Ca2Au2BiSb in Pm / r2SCAN+rVV10 / energy of formation: -0.8 eV per atom
SrLa2Ru in R3m / DFT-r2SCAN / unscreened plasma energy of free electrons: 2.02 eV / least unscreened plasma energy over polarisations: 1.94 eV / lowest plasmon: 9.46 eV / sunlight absorbed by an opaque piece: 47 % / daylight through a 10 nm film: 27 % / width of hyperbolic range: 0.00 eV
Sc<sub>2</sub>IrAu in P4/mmm, tetragonal / DFT-r2SCAN / states at Fermi level with spin-orbit coupling: 0.43 per eV per atom
BaPtRuO<sub>6</sub> in P312, trigonal / DFT-r2SCAN / magnetisation: 0.17 T / spin polarisation at Fermi level: 100 %
ScTiCo<sub>4</sub> in F-43m, cubic / DFT-r2SCAN / elastic constant (C11): 192 GPa / elastic constant (C12): 138 GPa / elastic constant (C44): 90.0 GPa
Eu<sub>2</sub>AgTe<sub>4</sub> in P-4m2, tetragonal / r2SCAN+rVV10 / magnetisation: 0.76 T / spin polarisation at Fermi level: 86 %
La<sub>6</sub>Ge<sub>2</sub>SiSe<sub>3</sub> in C2/m, monoclinic / DFT-HSE06 / calculated band gap: 0.0 eV
MgNi<sub>6</sub>Sn<sub>6</sub> in P6/mmm, hexagonal / DFT-r2SCAN / quadrupole coupling size (Ni): 11.1 MHz / highest NQR line (Ni): 5.83 MHz
MgHfPdPt in F-43m, cubic / DFT-r2SCAN / electrons per atom (filled shells, Hf 5d): 3.0 / band centre from the Fermi level (filled shells, Hf 5d): -3.17 eV / electrons per atom (filled shells, Pd 4d): 9.3 / band centre from the Fermi level (filled shells, Pd 4d): -3.70 eV / electrons per atom (filled shells, Pt 5d): 9.0 / band centre from the Fermi level (filled shells, Pt 5d): -3.98 eV
ScFe<sub>4</sub>Sn in F-43m, cubic / DFT-r2SCAN / states at Fermi level with spin-orbit coupling: 1.18 per eV per atom
Ag<sub>2</sub>SiF<sub>6</sub> in C2/m, monoclinic / DFT-r2SCAN / field gradient Vzz (Ag): 3.61 ×10²¹ V/m² / field gradient's asymmetry (Ag): 0.97 / field gradient Vzz (Si): 0.092 ×10²¹ V/m² / field gradient's asymmetry (Si): 0.97
Y<sub>6</sub>As<sub>5</sub> in C2/m, monoclinic / r2SCAN+rVV10 / shear modulus: 49.6 GPa / Young's modulus: 121 GPa / Poisson ratio: 0.22 / density: 5.26 g/cm³ / hydrostatic bulk modulus: 72.8 GPa / universal anisotropy index: 0.52